We ran r2SCAN on Mg2Pt [I4/mcm] and found that its single-crystal elastic constant C11 is 116 GPa, its single-crystal elastic constant C12 is 75.6 GPa, its single-crystal elastic constant C13 is 28.2 GPa, its single-crystal elastic constant C33 is 190 GPa, its single-crystal elastic constant C44 is 39.1 GPa and its single-crystal elastic constant C66 is 64.0 GPa.
When Ca3Sb4 [Fdd2] is calculated with HSE06, the theoretical band gap in the presence of spin-orbit coupling is 0.00 eV.
When CaCo4Zn8 [I4/mmm] is calculated with r2SCAN, the average net Bader charge per Ca atom is 1.37 e, the average net Bader charge per Co atom is -0.29 e and the average net Bader charge per Zn atom is -0.03 e.
We ran r2SCAN on HoIrIn [P-62m] and found that its EFG tensor eigenvalue Vzz for In is -3.38 ×10²¹ V/m², its In-site field-gradient asymmetry parameter is 0.82, its absolute value of the nuclear quadrupole coupling constant of indium is 63.1 MHz and its highest-frequency In NQR line is 9.92 MHz.
When Ta2PtTe6 [C2/m] is calculated with r2SCAN+rVV10, the interband part of Im ε(ω) at a photon energy of 0.5 eV is 6.1, the interband part of Im ε(ω) at a photon energy of 0.75 eV is 7.4, the interband part of Im ε(ω) at a photon energy of 1 eV is 10, the interband part of Im ε(ω) at a photon energy of 1.25 eV is 14, the interband part of Im ε(ω) at a photon energy of 1.5 eV is 11 and the interband part of Im ε(ω) at a photon energy of 2 eV is 11.
We ran r2SCAN on SrLaIn6 [Pmm2] and found that its In–In nearest-neighbor distance is 3.11 Å, its closest La–In contact distance is 3.38 Å and its closest Sr–In contact distance is 3.43 Å.
We ran HSE06 on Cs3AuF7 [P4/mbm] and found that its theoretical band gap Eg is 2.13 eV.
We ran r2SCAN on K2Ca6Si4O15 [P2/c] and found that its formation energy per atom is -3.16 eV/atom.
When W2Mn3Si [P63/mmc] is calculated with r2SCAN, the CIE 1976 lightness is 80, the CIELAB red-green coordinate a* is 1, the colour coordinate b* is 4 and the CIELAB chroma C* is 4.
We ran r2SCAN on Sc4BBrCl4 [C2/m] and found that its closest Sc–B contact distance is 2.28 Å, its closest Sc–Cl contact distance is 2.56 Å and its closest Sc–Br contact distance is 2.89 Å.
When ScHf4Zr3N8 [R-3m] is calculated with r2SCAN, the single-crystal elastic constant C11 is 476 GPa, the single-crystal elastic constant C12 is 145 GPa, the single-crystal elastic constant C13 is 173 GPa, the single-crystal elastic constant C33 is 439 GPa, the single-crystal elastic constant C44 is 194 GPa and the single-crystal elastic constant C14 is -39.5 GPa.
We ran r2SCAN on Au10Zn2Bi [Fmmm] and found that its gold 5d occupation number per atom is 9.8, its barycentre of the filled part of the Au 5d band referenced to the Fermi energy is -4.32 eV, its zinc 3d occupation number per atom is 10, its barycentre of the filled part of the Zn 3d band referenced to the Fermi energy is -7.73 eV, its bismuth 6s occupation number per atom is 2.0 and its barycentre of the filled part of the Bi 6s band referenced to the Fermi energy is -11.13 eV.
We ran r2SCAN on La2Mn3Si5 [P-1] and found that its magnetization M is 0.00 μ_B/atom.
When NbV2Mo [Pmma] is calculated with r2SCAN, the N_4d(EF) of Nb in states/(eV·Nb atom) is 0.73, the N_3d(EF) of V in states/(eV·V atom) is 1.17 and the N_4d(EF) of Mo in states/(eV·Mo atom) is 0.52.
When C8H20S2Si2 [P-1] is calculated with r2SCAN+rVV10, the centroid of the occupied S 3p PDOS (E_VBM = 0) is -2.69 eV.
When Au8SnSb2 [P-1] is calculated with r2SCAN, the average net Bader charge per Au atom is -0.27 e, the average net Bader charge per Sn atom is 0.91 e and the average net Bader charge per Sb atom is 0.63 e.